formula & symmetry & case & functional & remark & result \\
\hline
Si$_{0.5}$Ge$_{0.5}$(100)-(2×1) surface, each dimer atom capped by one F & - & etch step (*Ge)SiF3 + HF(g) → *GeH + SiF4(g) (HF breaking the last Si-Ge back bond; once the site has reacted with 2 F2), initial bond lengths at one Si site: Si–F 1.56, 1.59, 1.59 Å, Si–Ge 2.36 Å, cell area 1.22 nm² & HSE06-D3(BJ)//r2SCAN+rVV10 with a ωB97M-V cluster correction & r2SCAN+rVV10 missed its lab check on barriers; a higher saddle may lie on the way; one random arrangement of the alloy; other bonds change too; the saddle covers only a later part of the step & ΔE‡ relative to the initial state 1.28 eV; transition-state energy vs. reactants at infinite separation 0.45 eV \\
initial complex of MoO$_{2}$Cl$_{2}$ with BH$_{3}$ on the gas-phase ligand-exchange pathway to MoH(O)$_{2}$Cl + BH$_{2}$Cl & - & total electron spin 0 & r2SCAN-D4//ωB97X-D3(BJ) & not checked against measurements & enthalpy relative to the separated reactants at 298 K -90.0 kJ/mol \\
cubic In$_{2}$O$_{3}$ & - & $\mathrm{Ta_{In}}$, 1 × 10²⁰ cm⁻³ defects in the +2 charge state on C2 indium sites, excluding phonon scattering by free carriers & HSE06 (partly with r2SCAN force constants) + T-matrix and Boltzmann transport & the same calculation in r2SCAN missed its lab check on dopants that give free carriers; the defect's scattering is probably a little low & mean phonon-defect scattering rate τ⁻¹ at a frequency of 0.5 THz 0.022 ns⁻¹; mean phonon-defect scattering rate τ⁻¹ at a frequency of 1 THz 0.36 ns⁻¹; mean phonon-defect scattering rate τ⁻¹ at a frequency of 1.5 THz 2.0 ns⁻¹; mean phonon-defect scattering rate τ⁻¹ at a frequency of 2 THz 8.0 ns⁻¹; mean phonon-defect scattering rate τ⁻¹ at a frequency of 3 THz 60 ns⁻¹; mean phonon-defect scattering rate τ⁻¹ at a frequency of 4 THz 64 ns⁻¹ \\
α-cristobalite SiO$_{2}$(101) with a surface NH$_{2}$ density of 4.9 nm⁻² & - & band of the N-H stretch of NH bonded to Hf and Si (one mode per cell) at the reacting site after the step N-H* + Hf(NEtMe)4 → N-Hf(NEtMe)3* + HNEtMe, supercell cross-section 1.6 nm² & r2SCAN+rVV10 & not checked against measurements; one of several forms of this termination; the product may have lower forms & infrared intensity I$_{⊥}$ (per cell, field perpendicular to the surface plane) 1.4 km/mol \\
NF3 adsorbed on hydroxylated monoclinic HfO2(-111), with 2.3 terminal OH, 2.3 bridging OH and 2.3 H2O per nm² & - & coverage 0.76 per nm², reacted: split into NOF (with O from the surface, unbound) and 2 × F (on Hf), 2 F-N bonds opened & rev-vdW-DF2//r2SCAN+rVV10 & not checked against measurements; other products may be lower & reactive adsorption energy from the gas (negative if exothermic) -4.70 eV \\
Ir_n (n = 3) on bare rutile-phase TiO$_{2}$(110) & - & unreacted adsorbed state & rev-vdW-DF2 & the same calculation in r2SCAN+rVV10 missed its lab check; depends on the slab's thickness & energy of the heaped or upright form less the flat-lying form -0.02 eV \\
gas-phase insertion Si(CH3)3(N(CH3)2) + SiCl2 → CH3N(CH3)Si(CH3)2SiCl2CH3 & - & - & transition-state theory with Eckart tunneling on ωB97M-V//ωB97X-D3(BJ) & this method missed its lab check on rates; may be far slower at low pressure & log10 of the bimolecular rate constant in cm³/(molecule·s) at 100 °C (high-pressure limit) -29.5; log10 of the bimolecular rate constant in cm³/(molecule·s) at 200 °C (high-pressure limit) -26.7; log10 of the bimolecular rate constant in cm³/(molecule·s) at 300 °C (high-pressure limit) -24.9; log10 of the bimolecular rate constant in cm³/(molecule·s) at 400 °C (high-pressure limit) -23.6 \\
Lu/Ta co-substituted Pca2₁ ZrO$_{2}$ (Lu on 3.12% of cation sites, Ta on 3.12% of cation sites) & - & cell relaxed to zero stress, single Zr$_{30}$LuTaO$_{64}$ SQS, lowest-energy polarization inversion path found with no imposed uniformity, 32 f.u. & HSE06 on r2SCAN+rVV10 geometries & - & calculated E$_{gap}$ (at the transition state) 5.53 eV \\
pre-reaction complex of the gas-phase protolysis SiH$_{2}$Cl$_{2}$ + HN(CH$_{3}$)$_{2}$ → SiHCl$_{2}$N(CH$_{3}$)$_{2}$ + H$_{2}$ & - & total electron spin 0 & ωB97M-V//ωB97X-D3(BJ) & not checked against measurements & enthalpy relative to the separated reactants at 298 K -37.6 kJ/mol \\
gas-phase reaction HfCpCl3 → HfCl3 + Cp & - & - & PBE0-D3(BJ) & not checked against measurements & reaction enthalpy Δ$_{r}$H at T = 298 K 425.4 kJ/mol; Δ$_{r}$S(298 K, 1 bar) 215 J/(mol K) \\
gas-phase reaction GaMe(OMe)2 → Ga(OMe)2 + Me & - & - & a collision-limit estimate on ωB97M(2)//PBE0-D3(BJ) & not checked against measurements & upper-bound log10 k(p→∞) at 200 °C, with k in s⁻¹ -17.8; upper-bound log10 k(p→∞) at 300 °C, with k in s⁻¹ -11.5; upper-bound log10 k(p→∞) at 400 °C, with k in s⁻¹ -7.1 \\
gas-phase reaction AlMe2(OPh) → AlMe2 + OPh & - & - & a collision-limit estimate on CCSD(T)//PBE0-D3(BJ) & not checked against measurements & upper-bound log10 k(p→∞) at 200 °C, with k in s⁻¹ -28.6; upper-bound log10 k(p→∞) at 300 °C, with k in s⁻¹ -20.3; upper-bound log10 k(p→∞) at 400 °C, with k in s⁻¹ -14.5 \\
the aqueous equilibrium [WO2(OH)(H2O)3]⁺ ⇌ [WO2(OH)2(H2O)2] + H⁺ & - & - & PBE0-D3(BJ)/SMD//B3LYP-D4 with no outer waters and a literature proton hydration energy & the same calculation in ωB97M-V/SMD missed its lab check; the method's mean absolute error on like measurements is 4.1 log units & pKa value at 25 °C -4.9 \\
first intermediate in the aqueous cleavage of the Si-N bond of Si(NH2)2F-NHSiH3 (a cluster model of silicon nitride) by water (helped by H2PO4⁻) & - & 3 further explicit waters, etchant at 1 mol/L, associative path; at this point: adduct & ωB97M-V/SMD//B3LYP-D4 & - & Wiberg bond index of the Si–N bond to the leaving group 0.77; net atomic charge of the silicon centre from intrinsic atomic orbitals 1.80 e; IAO partial charge of the leaving nitrogen atom -1.19 e; Wiberg index of the Si–O bond just formed 0.38 \\
GaAs & - & $\mathrm{W_{Ga}}$, defect charge +1, spin moment 2 μ$_{B}$, concentration 1·10²⁰ cm⁻³, neglecting scattering by free electrons and holes & HSE06 (partly with r2SCAN force constants) + T-matrix and Boltzmann transport & the same calculation in r2SCAN missed its lab check on dopants that give free carriers; leaves out scattering by the defect's spin or reorientation & mode-averaged phonon scattering rate at 0.5 THz due solely to defect-induced mass disorder 0.030 ns⁻¹; mode-averaged phonon scattering rate at 1 THz due solely to defect-induced mass disorder 0.79 ns⁻¹; mode-averaged phonon scattering rate at 1.5 THz due solely to defect-induced mass disorder 14 ns⁻¹; mode-averaged phonon scattering rate at 2 THz due solely to defect-induced mass disorder 66 ns⁻¹; mode-averaged phonon scattering rate at 3 THz due solely to defect-induced mass disorder 23 ns⁻¹; mode-averaged phonon scattering rate at 4 THz due solely to defect-induced mass disorder 6.9 ns⁻¹ \\
Hf$_{0.5}$Zr$_{0.5}$O$_{2}$:Gd (Pca2₁, 6.25% cation-site substitution, 1.56% of O sites vacant for charge balance) & - & (111) layer biaxially strained by +1%, one Hf$_{15}$Zr$_{15}$Gd$_{2}$O$_{63}$ quasirandom cell, no configurational averaging & DFT-LDA & not checked against measurements & tr(ε^S)/3 (static, relative) 24.2; film k value (static, out-of-plane, fixed strain) 23.5; average ion-clamped dielectric constant ε$_{∞}$ 5.26; static relative permittivity ε$_{r}$ along the long axis a at constant strain 20.7; constant-strain static dielectric constant, b-axis component 25.8; static relative permittivity ε$_{r}$ along the polar c-axis at constant strain 26.1 \\
H atom elimination from RuH(CO) upon gas-phase electron capture to leave the Ru(CO)⁻ anion & - & - & ωB97M-V//ωB97X-D3(BJ) & not checked against measurements & thermochemical reaction threshold ΔE(0 K) 1.88 eV \\
In/Ta co-substituted Pca2₁ HfO$_{2}$ (In on 12.5% of cation sites, Ta on 12.5% of cation sites) & - & zero stress, one Hf$_{24}$In$_{4}$Ta$_{4}$O$_{64}$ SQS supercell, coherent switching, oxygen moving across the cation planes, Pbcm pathway & r2SCAN+rVV10 & this method missed its lab check; real films switch at far lower fields & E$_{c}$ (intrinsic, max. path slope, forward) 18.8 MV/cm; intrinsic switching field from the maximum slope of the energy path, backward 17.1 MV/cm \\
O–F bond in gas-phase OF & - & - & r2SCAN-D4//ωB97X-D3(BJ) & not checked against measurements & 0 K bond dissociation energy 2.45 eV \\
Bi$_{2}$Pt$_{3}$S$_{2}$ & I2$_{1}$3, no. 199 & r²SCAN geometry & r2SCAN + Boltzmann transport with a constant mean free path & this method missed its lab check; the bands' parts of the mean Hall coefficient nearly cancel, so unequal scattering could change even its sign & ordinary R$_{H}$ at 295 K (low-field limit, negative if electron-like) 1.36 ×10⁻¹⁰ m³/C \\
wurtzite GaN with 25% Ca and 25% Zr on the cation sublattice & - & σ = 0, single SQS configuration, Ga$_{24}$Ca$_{12}$Zr$_{12}$N$_{48}$ & r2SCAN+rVV10 & - & average AIM (Bader) charge of Ga 1.62 e; average AIM (Bader) charge of Ca 1.45 e; average AIM (Bader) charge of Zr 2.25 e; average AIM (Bader) charge of N -1.73 e \\
single Ag adatom on suspended single-layer 1H-MoS$_{2}$ containing one S vacancy in its upper face, at 2% biaxial tension & - & - & rev-vdW-DF2 on r2SCAN+rVV10 geometries & the same calculation in r2SCAN+rVV10 missed its lab check & binding strength at the deepest site, measured from the isolated atom (positive if bound) 2.46 eV; transition-state energy for penetration relative to the free atom 2.56 eV; energy change from an adatom on the pristine sheet to the most stable site -1.90 eV; ΔE$_{TS}$ for passing through the sheet (ref. adatom on pristine sheet) 3.12 eV \\
indium zinc oxide (amorphous, 1 In per 1 Zn) & - & Zn atom (bonded to 4 O; 2.89 Å from the defect) at interstitial H (charge +1; as a hydroxyl; nearest metals In at 2.5 Å, In at 2.7 Å, In at 2.7 Å, Zn at 2.8 Å and Zn at 2.9 Å) & HSE06 on r2SCAN geometries & such values missed their lab check; a learned potential made the glass; includes a lasting rearrangement of the glass & ⁶⁷Zn quadrupolar coupling constant C_Q -9.7 MHz \\
gas-phase silylation MoH2Cp2 + Si2H6 → MoH(SiH3)Cp2 + SiH4 & - & - & ωB97X-D3(BJ) & - & new Mo–Si bond length in the first product 2.49 Å; MBO(Mo–Si) for the new bond in the first product 0.89; partial atomic charge (Hirshfeld) on Mo in product 1 0.32 e; d(Si–H) of the new bond in the second product 1.48 Å; second-product Mayer bond order for the newly created Si–H bond 0.96; q$_{Hirshfeld}$(Si) in product 2 0.29 e \\